DFT results

| formula | symmetry | case | functional | remark | substitutional energy [eV] |
|---|---|---|---|---|---|
| Ge2Sb4S3Te5 | Cm | In substituting for Ge (site 2 of 2), 1 in 6 | rVV10 | - | -0.11 |
| Hf2PtSe3Te3 | - | sulfur incorporated on the selenium sublattice (site 2 of 3) in a sheet, 1 in 9 | r2SCAN | - | -0.30 |
| alpha-yttrium | - | zirconium substitutional, 1 in 36 | PBEsol | - | 0.41 |
| orthorhombic Sc4N2Te3 | Pnma | yttrium incorporated on the scandium sublattice (9-fold site), 1 in 16 | PBEsol | - | -0.10 |
| monoclinic BaMgSiS4 | P21/m | cesium incorporated on the barium sublattice, 1 in 4 | LAK | doubtful: it includes the strain energy of another functional's geometry | 2.87 |
| cubic Ni3ZnC | Pm-3m | gallium incorporated on the zinc sublattice, 1 in 8 | TM | doubtful: it includes the strain energy of another functional's geometry | -0.44 |
| trigonal Ca3ZnAl3Sn2 | P31m | antimony incorporated on the tin sublattice, 1 in 12 | BEEF-vdW | doubtful: it includes the strain energy of another functional's geometry | -0.47 |
| scheelite calcium tungstate | - | tin incorporated on the calcium sublattice, 1 in 8 | optPBE-vdW | doubtful: it includes the strain energy of another functional's geometry | 5.09 |